{"compound": "TaB2 on GaAs(110)", "method": "r²SCAN", "interface energy [J m-2]": 1.22}
{"compound": "film of Ti3SiC2 on BP(110)", "method": "r²SCAN", "interface energy [J m-2]": -0.06}